Calculated properties

Within rev-vdW-DF2, the band of the symmetric C-H stretch of CH3 bonded to C (4 modes per cell) at the reacting site after the step Hf(NEtMe)4 → Hf(NEtMe)3* + NEtMe* on p(2×2) asymmetric-dimer phase of bare Si(100) (slab model with a cell area of 1.2 nm²) (remark: the product may have lower forms) is found to have an intensity-weighted band centre (harmonic) of 2927 cm-1.